{"formula": "Cu2 Mg1 Se2", "sg": "P-3m1, no. 164", "xc": "HISS+SOC", "effective mass of electrons [m0]": 0.14}
{"formula": "Ga2BAlN3As", "sg": "Pm", "xc": "r2SCAN-L", "effective mass of electrons [m0]": 0.22}
{"formula": "Li1 Te2 Y1", "sg": "P-3m1, no. 164", "xc": "SCAN+rVV10", "effective mass of electrons [m0]": 0.48}
{"formula": "Au1 Cs1 Hg1 Te2", "sg": "Cmme, no. 67", "xc": "mTASK", "effective mass of electrons [m0]": 0.56}
{"formula": "O6 Pt1 Sr1 W1", "sg": "P312, no. 149", "xc": "r²SCAN", "remark": "doubtful", "effective mass of electrons [m0]": 2.53}
{"formula": "Ca1 Li2 Na2 P2", "sg": "R-3m, no. 166", "xc": "SG4", "effective mass of electrons [m0]": 0.44}
{"formula": "Br5 Cs2 S1 Ta1", "sg": "I4mm, no. 107", "xc": "r²SCAN", "remark": "doubtful", "effective mass of electrons [m0]": 1.47}
{"formula": "Mo1 O10 Si2 W1", "sg": "P-1, no. 2", "xc": "r2SCAN+D3(BJ)", "remark": "doubtful", "effective mass of electrons [m0]": 1.14}
{"formula": "Al4 La3 S12 Y1", "sg": "Pm, no. 6", "xc": "r²SCAN", "remark": "doubtful", "effective mass of electrons [m0]": 1.12}
{"formula": "HfTiS4", "sg": "C2/c", "xc": "r²SCAN", "remark": "doubtful", "effective mass of electrons [m0]": 0.67}
{"formula": "Ag2 Ge1 S4 Zn1", "sg": "I-42m, no. 121", "xc": "AM05", "effective mass of electrons [m0]": 0.13}
{"formula": "Al3 As2 Sb1", "sg": "Imm2, no. 44", "xc": "GGA-PBEsol", "effective mass of electrons [m0]": 0.32}